Calculated properties

Calculations on the (100) facet of In2BAs3 (space group Imm2, orthorhombic) (3.9 Å thick layer) with PBEsol yield an E_vac − E_CBM of 3.9 eV. With r2SCAN+D3(BJ)-ATM, we obtain for the (10-10) surface of 2H-GaCuO2 (space group P63/mmc) (13.1 Å film) an E_vac − E_CBM of 4.0 eV. Calculations on the (100) facet of orthorhombic magnesium germanium nitride (8.2 Å thick layer) with WC yield an E_vac − E_CBM of 3.2 eV. With PBEsol, we obtain for the (11-20) surface of InAlAsSb (space group R3m) (4.3 Å film) an E_vac − E_CBM of 3.7 eV. With PBE+D3(BJ), we obtain for an isolated sheet of 4H-cadmium diiodide (2 ML) an E_vac − E_CBM of 3.9 eV. Calculations on the (10-10) facet of Cd3MgZn2O6 (space group P31m, trigonal) (15.2 Å thick layer) with LDA yield an E_vac − E_CBM of 5.0 eV. With PBEsol, we obtain for the (11-20) facet of PbSnSeTe (space group R3m, rhombohedral) (8.9 Å thick layer) an E_vac − E_CBM of 3.9 eV. With WC, we obtain for the (010) facet of Tl3AsSe2S (space group Cm, monoclinic) (14.4 Å thick layer) an E_vac − E_CBM of 3.5 eV. With HSE06, we obtain for an isolated sheet of gallium monosulfide an E_vac − E_CBM of 3.4 eV. With LDA, we obtain for the (100) facet of InAl2AsSb2 (space group I-4m2, tetragonal) (4.3 Å thick layer) an E_vac − E_CBM of 4.1 eV. Calculations on an isolated sheet of 4H-gallium monoselenide (3 ML) with PBEsol+D3(BJ) yield an E_vac − E_CBM of 4.0 eV. Measurements on GaSe (phase not stated) find an electron affinity of 3.35 eV. Calculations on an isolated sheet of 1T-stannic sulfide (3 ML) with LDA yield an E_vac − E_CBM of 5.5 eV. In the lab, SnS2 (P-3m1) shows an electron affinity of 4.16 eV (single crystal, 300 K, slight surface contamination, possible band bending, XPS and IPES).